Computed values

When KF [Fm-3m] (+1.6% biaxial strain in the (111) plane) is calculated with SCAN, the ΔE vs. the undeformed cell is 1.208 meV per atom and the avg. in-plane stress (+ = tension) is 0.792 GPa.
When SnPtS2Se2 [C2/m, monoclinic] (+1.6% uniaxial strain along [001], other dimensions held) is calculated with rVV10, the ΔE vs. the undeformed cell is 2.304 meV per atom and the σ (uniaxial, tension positive) is 1.917 GPa.
When NiSi [Pmmn] (+3% shear strain between [010] and [100]) is calculated with PET-MAD-S 1.6 (machine-learned potential), the ΔE vs. the undeformed cell is 3.186 meV per atom and the shear stress τ is 3.029 GPa.
We ran MACE-MPA-0 (machine-learned potential) on double perovskite Sr2AlNbO6 (+1% biaxial strain in the (110) plane) and found that its ΔE vs. the undeformed cell is 2.491 meV per atom and its avg. in-plane stress (+ = tension) is 3.218 GPa.
When AcHgO6I [P312, trigonal] (+1.5% biaxial strain in the (0001) plane) is calculated with PBEsol, the ΔE vs. the undeformed cell is 4.370 meV per atom and the avg. in-plane stress (+ = tension) is 2.998 GPa.
We ran PBEsol on In4AlGaP2As4 [Cm] (+0.75% biaxial strain in the (001) plane) and found that its ΔE vs. the undeformed cell is 1.187 meV per atom and its avg. in-plane stress (+ = tension) is 0.987 GPa.
We ran SOGGA on InGa3P2Sb2 [R3m] (+1.5% shear strain between [11-20] and [1-100]) and found that its ΔE vs. the undeformed cell is 0.607 meV per atom and its shear stress τ is 0.517 GPa.
We ran MACE-MPA-0 (machine-learned potential) on RbK2ScCl6 [R-3] (+1.5% uniaxial strain along [11-20], other dimensions held) and found that its ΔE vs. the undeformed cell is 0.634 meV per atom and its σ (uniaxial, tension positive) is 0.401 GPa.
When Sn2AsS [R-3m, rhombohedral] (-3.6% uniaxial strain along [11-20]) is calculated with PET-OMat-S (machine-learned potential), the ΔE vs. the undeformed cell is 6.281 meV per atom and the σ (uniaxial, tension positive) is -2.223 GPa.
When MgZnO2 [R3m] (+3.6% biaxial strain in the (10-10) plane) is calculated with MACE-MPA-0+D3(BJ) (machine-learned potential), the ΔE vs. the undeformed cell is 17.38 meV per atom and the avg. in-plane stress (+ = tension) is 6.346 GPa.
When Al6PAs5 [C222, orthorhombic] (-0.75% biaxial strain in the (001) plane) is calculated with PBEsol, the ΔE vs. the undeformed cell is 0.915 meV per atom and the avg. in-plane stress (+ = tension) is -0.846 GPa.
When RbCdClBr2 [P2_1/m, monoclinic] (+0.75% biaxial strain in the (001) plane) is calculated with PBEsol, the ΔE vs. the undeformed cell is 0.232 meV per atom and the avg. in-plane stress (+ = tension) is 0.154 GPa.
When InGaS2Se [Cm] (+2.25% biaxial strain in the (001) plane, other dimensions held) is calculated with PBEsol, the ΔE vs. the undeformed cell is 5.523 meV per atom and the avg. in-plane stress (+ = tension) is 1.536 GPa.
When SrNiRuGe2 [I-4m2] (+3% biaxial strain in the (001) plane, other dimensions held) is calculated with MACE-MPA-0 (machine-learned potential), the ΔE vs. the undeformed cell is 16.49 meV per atom and the avg. in-plane stress (+ = tension) is 4.410 GPa.
We ran r²SCAN+SOC on stannite Cu2HgGeS4 (+3.38% shear strain between [001] and [110]) and found that its ΔE vs. the undeformed cell is 2.783 meV per atom and its shear stress τ is 1.330 GPa.
We ran PBEsol on Ga2AlN3 [I-4m2, tetragonal] (+0.8% uniaxial strain along [110]) and found that its ΔE vs. the undeformed cell is 0.371 meV per atom and its σ (uniaxial, tension positive) is 1.408 GPa.
We ran PET-OMat-S (machine-learned potential) on In7P2As2Sb3 [R3m, rhombohedral] (+2.4% uniaxial strain along [0001], other dimensions held) and found that its ΔE vs. the undeformed cell is 4.595 meV per atom and its σ (uniaxial, tension positive) is 1.918 GPa.
We ran BEEF-vdW on ordered PbHg2Se1.5S1.5 [P1, triclinic] (+1% biaxial strain in the (001) plane) (remark: doubtful: it relaxed to a cell whose proportions differ from the given one's by over 8%) and found that its ΔE vs. the undeformed cell is 0.166 meV per atom and its avg. in-plane stress (+ = tension) is 0.087 GPa.
When Sc3As2S [Immm, orthorhombic] (-3% biaxial strain in the (100) plane, other dimensions held) is calculated with HSE06, the ΔE vs. the undeformed cell is 27.60 meV per atom and the avg. in-plane stress (+ = tension) is -8.147 GPa.
When KAgSe [P4/nmm] (+3.6% shear strain between [001] and [110]) is calculated with PET-OMAD-S (machine-learned potential), the ΔE vs. the undeformed cell is 1.320 meV per atom and the shear stress τ is 0.463 GPa.
We ran r²SCAN on Sr2GeO4 [Ama2, orthorhombic] (-3% biaxial strain in the (010) plane, other dimensions held) and found that its ΔE vs. the undeformed cell is 18.58 meV per atom and its avg. in-plane stress (+ = tension) is -6.923 GPa.
We ran MACE-MPA-0 (machine-learned potential) on MgCd2S3 [P3m1, trigonal] (-1% biaxial strain in the (0001) plane) and found that its ΔE vs. the undeformed cell is 1.413 meV per atom and its avg. in-plane stress (+ = tension) is -0.904 GPa.
We ran Tersoff (force field) on SiO2 [C2, monoclinic] (-0.75% uniaxial strain along [100]) and found that its ΔE vs. the undeformed cell is 0.247 meV per atom and its σ (uniaxial, tension positive) is -0.549 GPa.
We ran PBEsol on SrCaZnAs2 [Cmc2_1, orthorhombic] (+0.8% biaxial strain in the (100) plane) and found that its ΔE vs. the undeformed cell is 0.836 meV per atom and its avg. in-plane stress (+ = tension) is 0.684 GPa.
We ran PET-OMat-S (machine-learned potential) on V9Ti2Re [Cmmm, orthorhombic] (+1% biaxial strain in the (010) plane) and found that its ΔE vs. the undeformed cell is 1.152 meV per atom and its avg. in-plane stress (+ = tension) is 1.302 GPa.
We ran BEEF-vdW on ordered ZnS0.25Se0.5Te0.25 [I-42m, tetragonal] (-1% uniaxial strain along [001]) and found that its ΔE vs. the undeformed cell is 0.369 meV per atom and its σ (uniaxial, tension positive) is -0.433 GPa.
We ran PBEsol on YTlSe2 [P6_3/mmc, hexagonal] (+1% biaxial strain in the (0001) plane) and found that its ΔE vs. the undeformed cell is 1.327 meV per atom and its avg. in-plane stress (+ = tension) is 0.757 GPa.
We ran MACE-MPA-0 (machine-learned potential) on ordered Mg0.25Cd0.25Zn0.5Se0.5S0.5 [C2, monoclinic] (-0.75% biaxial strain in the (001) plane) and found that its ΔE vs. the undeformed cell is 0.629 meV per atom and its avg. in-plane stress (+ = tension) is -0.560 GPa.
We ran r²SCAN on beta-MoB (+1.6% biaxial strain in the (001) plane, other dimensions held) (remark: doubtful) and found that its ΔE vs. the undeformed cell is 11.97 meV per atom.
We ran PBEsol on ordered Mg0.8Zn0.2O [Immm, orthorhombic] (-3% biaxial strain in the (010) plane, other dimensions held) and found that its ΔE vs. the undeformed cell is 24.00 meV per atom and its avg. in-plane stress (+ = tension) is -14.43 GPa.
When NbVO5 [Ama2, orthorhombic] (+2.4% biaxial strain in the (001) plane) is calculated with MACE-MPA-0 (machine-learned potential), the ΔE vs. the undeformed cell is 3.326 meV per atom and the avg. in-plane stress (+ = tension) is 1.075 GPa.
We ran r²SCAN+SOC on NaYO2 [P6_3/mmc, hexagonal] (+2% uniaxial strain along [11-20], other dimensions held) and found that its ΔE vs. the undeformed cell is 3.864 meV per atom and its σ (uniaxial, tension positive) is 4.336 GPa.